First-principles data

Crystal  Space group  Case  Functional  Remark  Result
BaZnGa  No. 194  (112̄0) surface, 6.5 Å film  r2SCAN+SOC  -  E_surf 0.69 J/m^2
Sc₃Rh₄Ga  No. 166  neutral Sc vacancy (8-fold site), 32-atom cell  r2SCAN+SOC  -  N(E) within ~0.4 eV of EF 0.314 states/eV per atom
η-Ti₄Cu₂O  -  Fe at the Ti position (6-fold site), 1 in 16  r2SCAN meta-GGA  doubtful: the cells may be in different spin or electronic states, so their differences needn't come from the stated change  N(E) within ~0.4 eV of EF 0.652 states/eV per atom; degree of spin polarisation around EF -1.92 %; total magnetic moment per cell 3.04 μB
NbW₃Se₅Te₃  No. 1  Cl at the Se position (site 5 of 5), 1 in 10  r2SCAN+rVV10  -  N(E) within ~0.4 eV of EF 0.332 states/eV per atom
ordered CuInTe₀.₅Se₀.₅S  No. 1  -  vdW-DF2  -  formation energy -0.46 eV atom⁻¹
Ag₂GeS₃  No. 8  Re at the Ge position, 1 in 6  SCAN+rVV10  -  calculated gap between the highest occupied and lowest unoccupied levels 0.167 eV
MnSbS₂Cl  No. 62  P at the S position (5-fold site), 1 in 16  SOGGA11  not the ground state  total magnetic moment per cell 39 μB; max. atomic spin moment ms 4.405 μB
LaYPt4Ni6  Immm  -  DFT (PBEsol)  -  formation energy -0.49 eV atom⁻¹
TaNb₂Mo₃  No. 10  -  DFT (PBEsol)  -  calculated energy band gap 0.00 eV
LaSc3Zn4  P4/mmm  neutral Sc vacancy (site 2 of 3), 32-atom cell, from the pure elements  PET-OMat-S (machine-learned potential)  -  ΔEf 1.41 eV
osmium tetrachloride  No. 65  neutral Cl vacancy (2-fold site), 30-atom cell, Os-rich  rVV10  -  ΔEf 2.29 eV
BiTeO₃I  No. 14  Pb at the Bi position, 1 in 4  SCAN+rVV10  -  calculated largest eigenvalue gap in the neighborhood of the Fermi level 2.222 eV; calculated gap between the highest occupied and lowest unoccupied levels 0.000 eV